crystal; case; functional; remark; shift of the vacuum level by the adsorbate (relative to the adsorbate-free surface) [eV]
clean wz-ZnO(10-10) surface; adsorbed product of the step ZrCp(NMe2)3 → Zr(C5H5)(NMe2)2* + NMe2*, 0.75 nm⁻² coverage; r2SCAN on r2SCAN+rVV10 geometries; the product may have lower forms; -1.02
Si(100)-(2×1), with one F on each dimer atom; reacted trisilylamine (split into FH8NSi3 (with F from the slab, with no bond to the surface) and H (on Si)), coverage 0.85 per nm²; r2SCAN on r2SCAN+rVV10 geometries; other products may be lower; -0.67
bare monoclinic-phase ZrO2 (001) substrate; reacted acetylacetone (enol) (split into C5H7O2 (on Zr) and H (on O)), 0.93 nm⁻² coverage; r2SCAN on r2SCAN+rVV10 geometries; "the surface is metastable, as it has a lower form; other products may be lower"; -1.19
unpassivated diamond (100) 2×1 with symmetric dimers; reacted SiMe3Cl (split into C2H6ClSi (on C) and CH3 (on C)), 0.99 nm⁻² coverage; r2SCAN on r2SCAN+rVV10 geometries; other products may be lower; -0.74
fluorinated monoclinic HfO2(001), with 7.6 bridging F per nm²; intact adsorbed BCl3, coverage 0.95 per nm²; r2SCAN on r2SCAN+rVV10 geometries; "one of several forms of this termination; the surface is metastable, as it has a lower form; partly dissociated, with a bond stretched by over 18%"; 0.86
(2×1)-reconstructed Si0.5Ge0.5(100) with each dimer atom capped by a single Cl; reacted ClF3 (split into Cl (on Si) and 3 × F (on Si)), 0.82 nm⁻² coverage; r2SCAN on r2SCAN+rVV10 geometries; "one random arrangement of the alloy; other products may be lower"; -0.11
(101) face of alpha-cristobalite SiO2 carrying 4.9 hydroxyls per square nanometre as single silanols; "adsorbed product of the step O-Ru(EtCp)* + H2O + H2O → O-Ru(OH)* + EtCpH + H2O (earlier: Ru(EtCp)(dmpd) binds at O-H and loses dmpd as Hdmpd; dmpd = 2,4-dimethylpentadienyl), 0.61 nm⁻² coverage"; r2SCAN on r2SCAN+rVV10 geometries; the product may have lower forms; -0.35
hydroxylated (0001) surface of α-Al2O3 with a bridging OH density of 15.3 nm⁻²; adsorbed product of the step O-H* + O-InMe2* → (O)2InMe* + CH4 (earlier: InMe3 binds at O-H and loses Me as CH4), 0.73 nm⁻² coverage; r2SCAN on r2SCAN+rVV10 geometries; the product may have lower forms; 0.17
clean (10-10)-oriented AlN surface; reacted GeH4 (split into GeH3 (on N) and H (on Al)), 1.08 nm⁻² coverage; r2SCAN on r2SCAN+rVV10 geometries; other products may be lower; -0.07
bare hexagonal La2O3(0001); reacted Si2H6 (split into SiH3 (on O) and SiH3 (on La)), coverage 0.83 per nm²; r2SCAN on r2SCAN+rVV10 geometries; other products may be lower; 0.52
OH/H-terminated Ge(100)-(2×1) (one of each per dimer, all OH on the same side of the dimer row); reacted SiHCl3 (split into Cl3HOSi (with OH from the slab, with no bond to the surface) and H (on Ge)), 0.78 nm⁻² coverage; r2SCAN on r2SCAN+rVV10 geometries; other products may be lower; 0.19
clean (110)-oriented GaAs surface; intact adsorbed H2O, 0.74 nm⁻² coverage; r2SCAN on r2SCAN+rVV10 geometries; -; -0.11